Computed values

Pd₅HgP (P4/mmm), Zn_Hg, 1 in 4 by DFT-LDA => D(E) averaged from about 0.4 eV below to about 0.4 eV above E_F 0.421 states/eV per atom
FeAlF₆ (P3̄1c), neutral Alᵢ, 48-atom cell by DD-RSH-CAM => calculated E_LUMO − E_HOMO 4.528 eV, total spin magnetic moment of the cell 27 μB, maximum site-projected spin moment 4.572 μB
Rb₃KC₄O₄ (Amm2) by HSE06 hybrid DFT (remark: doubtful: the cell and its end members may not have kept one structure) => mixing energy relative to KCO and RbCO in the I4/mmm structure 4.226 meV per atom
Hf₂ZrO (C2) by SG4 => volume per atom 17.0 Å3/atom
Hf3NbCN2 (Imm2), (010) surface, 11.3 Å film by v2-sregTM => D(E) averaged from about 0.2 eV below to about 0.2 eV above E_F 0.478 states/eV per atom
Mg₄AgCu (I422) by r2SCAN meta-GGA => a 6.521 Å, unit cell dimension c 5.398 Å, density 3.887 g/cm³, mean distance to the closest neighbouring atom 2.751 Å, shortest interatomic distance 2.699 Å
Rb₂ScSbTe₄ (P2/m) by PET-OMAD-S+D3(BJ) (machine-learned potential) => volume per atom 32.8 Å3/atom
HfNb₂Cr₂N₅ (R3m), Mo_Cr (site 1 of 2), 1 in 8 by r2SCAN meta-GGA (remark: doubtful: the cells may differ in a second way, such as a distortion that only some of them made, so their differences needn't come from the stated change) => D(E) averaged from about 0.4 eV below to about 0.4 eV above E_F 0.312 states/eV per atom, spin polarisation of the electronic states near the Fermi level -4.29 %, total spin magnetic moment of the cell 15.56 μB